Computed values

Crystal  Symmetry  Case  Theory  Remark  Electronic density of states near the Fermi level (within about 0.2 eV) [states/eV per atom]  ⟨vF⟩ [10⁵ m/s]  Spin polarisation of the electronic states near the Fermi level [%]  Largest local magnetic moment (spin contribution) [μB]  E(ε) − E(0) [meV per atom]  Mean in-plane stress (negative in compression) [GPa]
Mn2OsSi  Pmmm  +2.4% biaxial strain in the (100) plane  DFT (r2SCAN)  doubtful: the run may have ended in a false, metastable or unconverged electronic or spin state  0.707  3.331  -6.51  3.425  101.6  5.218